Simulation summary

GeSi5C6 (space group P3m1), -1.5% biaxial strain in the (0001) plane
functional: PBE
cell parameter a: 3.075 angstrom
lattice parameter c: 15.37 angstrom
density: 3.761 g/cm^3
average nearest-neighbor distance ⟨dNN⟩: 1.887 angstrom
minimum first-shell coordination distance d_min of C: 1.879 angstrom
distance from C to its farthest first-shell neighbor: 1.999 angstrom

VIr3O8 (space group Cmmm)
functional: PBEsol
theoretical energy band gap: 0.00 eV

Os2KS6 (space group Fd-3m), external pressure of 4 GPa
functional: PBEsol
theoretical energy band gap: 0.00 eV

SnGeSSe (space group Pm), -2% biaxial strain in the (001) plane
functional: rev-vdW-DF2
orientationally averaged effective hole mass (harmonic average): 0.403 m₀
energy difference ΔE with respect to the unstrained lattice: 5.869 meV atom⁻¹
average in-plane stress (tensile positive): -1.934 GPa

Pb2ZrTiO6 (space group Pmm2), +0.5% biaxial strain in the (010) plane
functional: PBEsol
volume per atom: 13.7 Å3/atom

HfSi5N8 (space group I-4)
functional: GFN1-xTB (tight binding)
volume per atom: 11.0 Å3/atom

ordered SnS1.75Se0.25 (space group Pm)
functional: PET-OMAD-S+D3(BJ) (machine-learned potential)
GH: 26.61 GPa
Hill-averaged Young's modulus: 66.39 GPa
VRH Poisson's ratio: 0.247

Hf2CaBaO6 (space group Amm2)
functional: PBEsol
remark: without LO-TO splitting
maximum zone-center phonon frequency (no LO-TO splitting): 787 cm⁻¹

Al5CuCo (space group Cm), +1% biaxial strain parallel to (010)
functional: LDA
mean density of states in a window of roughly ±0.2 eV centred on EF: 0.448 states/eV per atom

Ir2RuWO8 (space group Cmmm)
functional: PBE
distance from Ir to its farthest first-shell neighbor: 2.027 angstrom

GaIn6BN8 (space group P-42m)
functional: PBEsol
remark: doubtful
mean density of states in a window of roughly ±0.4 eV centred on EF: 0.017 states/eV per atom

CsCl-type RhSc
functional: LDA
bulk modulus: 167 GPa